DFT results

Compound & Case & Method & Remark & Result \\
\hline
silanol-terminated SiO2 (α-cristobalite, (101) face) with 4.9 single ≡Si–OH sites per nm² & O atom (in C4H10InO3; bonded to O and In; accepting an H bond from O) of the adsorbed product of the step O-InEt2* + O3 → O-InEt(OOOEt)* (earlier: InEt3 binds at O-H and loses Et as C2H6), θ = 0.61 nm⁻² & r2SCAN ΔSCF on r2SCAN+rVV10 geometries & its lab check passed, but had no case like this; the product may have lower forms & O 1s core ionization energy (relative to the vacuum level of the surface with no adsorbate, calibrated using one experimental peak) 537.78 eV; ΔBE(O 1s) vs. the substrate peak -0.20 eV; initial-state term of ΔEB(O 1s) relative to the substrate line 0.64 eV; ΔBE_final(O 1s) vs. substrate peak -0.84 eV \\
hydroxylated m-HfO2(-111) with 2.3 terminal OH, 2.3 bridging OH and 2.3 H2O per nm² & O atom (in C5H7O2; bonded to C; accepting 3 H bonds from O) of reacted acetylacetone (enol) (split into C5H7O2 (on Hf) and H (on O)), θ = 0.76 nm⁻² & HSE06 ΔSCF on r2SCAN+rVV10 geometries & its lab check passed, but had no case like this; other products may be lower & O 1s core ionization energy (relative to the vacuum level of the surface with no adsorbate, calibrated using one experimental peak) 536.16 eV; ΔBE(O 1s) vs. the substrate peak 1.44 eV \\